First-principles data

| Compound | Symmetry | Case | Theory | Remark | Result | experimental value |
|---|---|---|---|---|---|---|
| Sc₂Si₄O₁₁ | P-1, no. 2 | -0.8% axial strain in the [100] direction | LDA | doubtful | hole effective mass (harmonic mean over directions) 5.990 m₀ | - |
| Fe₄CoPd₃ | P4/mmm, no. 123 | - | PBEsol | - | N(E) within ~0.2 eV of EF 0.771 states/eV per atom; DOS spin polarization near EF -63.95 %; maximum atom-resolved spin moment 2.971 μB | - |
| La₄Ir₃Ga | Pmm2, no. 25 | 3 GPa | SCAN+rVV10 | - | N(E) within ~0.2 eV of EF 0.568 states/eV per atom | - |
| BaGe₂As₂ | P4₂mc, no. 105 | sheared by +3% between the [001] and [100] axes | SOGGA11 | - | strain energy 2.190 meV/atom; shearing stress 0.888 GPa | - |
| Fe2PtAgNi4 | P4/mmm | - | MACE-MPA-0 (machine-learned potential) | - | bulk modulus B0 186 GPa | - |
| zinc-blende manganese telluride | - | +1.5% equibiaxial strain in (111), other strain components zero | MACE-MPA-0 (machine-learned potential) | - | strain energy 4.122 meV/atom; average in-plane stress (tensile positive) 1.339 GPa | - |
| FeCo₃Al₂ | P4/mmm, no. 123 | - | PBEsol | without LO-TO splitting | ω_max(Γ) 394 cm-1 | - |
| SnPbSi₄CGe₅ | R3, no. 146 | - | r2SCAN | - | optical reflectance for 589 nm light 44.66 %; real part of the complex refractive index at 589 nm 4.707; extinction coefficient k at 589 nm 1.204; real part of the complex refractive index at 193 nm 1.056; extinction coefficient k at 193 nm 2.641 | - |
| W₂Pt₄Ni₃ | C2/m, no. 12 | -1.2% axial strain in the [100] direction | r2SCAN | - | calculated band-gap energy 0.00 eV | - |
| ordered GaTe₀.₆₂₅Se₀.₃₇₅ | Pm, no. 6 | ordered Pm structure with 36% unlike-atom pairs | AK13 | doubtful | electron effective mass m* 0.34 m₀ | - |
| diplatinum silicide | P6₃/mmc, no. 194 | - | LAK | - | N(E) within ~0.2 eV of EF 0.373 states/eV per atom | - |
| cinnabar-type mercury selenide | - | - | GW (G0W0@HSE06) | - | calculated lowest direct band-gap energy E_dir 1.785 eV; median of the optical transition energies 4.550 eV | HgSe (F-43m): band gap 0.0 eV (zero-gap material) |